DFT results

| Compound | Space group | Functional | Remark | ΔE_f [eV atom⁻¹] |
|---|---|---|---|---|
| WMoN | P2/m | r2SCAN | - | -0.23 |
| InCu | P6_3/mmc | HSE06 | - | 0.02 |
| Ca2MoInN | P4/mmm | PBEsol | - | -0.41 |
| ZrSnPtS6 | P3m1 | rev-vdW-DF2 | - | -0.90 |
| ZrTaSi2 | Pmc2_1 | HSE06 | - | -0.74 |
| BaSrHfNbO6 | F-43m | HSE06 | doubtful: it includes the strain energy of another functional's geometry | -3.12 |
| GeSiCSn | P3m1 | SCAN+rVV10 | - | 0.40 |
| Pb2PtSeS2 | C2/c | HSE06 | - | -0.33 |
| ScAuO2 | R-3m | rev-vdW-DF2 | doubtful: it includes the strain energy of another functional's geometry | -2.39 |
| Lu2Rh3Ge | R-3m | OFR2 | doubtful: it includes the strain energy of another functional's geometry | -0.89 |
| Al2B | P-3m1 | LDA | - | 0.00 |
| InGaTe5 | Cmc2_1 | LDA | doubtful: it includes the strain energy of another functional's geometry | -0.17 |
| MgSc2Ir | P4/mmm | PBEsol | - | -0.54 |
| CaIrRhO6 | P312 | MS-PBEl | - | -1.16 |
| InGa7Sb8 | R3m | PBEsol | - | -0.10 |
| Zr4CN3 | Pm-3m | MACE-MPA-0 (machine-learned potential) | - | -1.58 |
| SnGeSi | P-3m1 | r2SCAN+SOC | - | 0.10 |
| CaY2O4 | Fd-3m | rSCAN | doubtful: it includes the strain energy of another functional's geometry | -3.65 |
| Sn5SiP6 | Cm | r2SCAN+rVV10 | - | 0.01 |
| HgBe4STe4 | R3m | r2SCAN | - | -0.41 |
| Sc2SbSe | P-6m2 | PBEsol | - | -1.31 |
| Rb2CdO2 | Ibam | HSE06 | - | -1.04 |
| WCo | Pmma | PBEsol | - | 0.02 |
| MgZnO2 | P4/mmm | RPA@r2SCAN | - | -2.35 |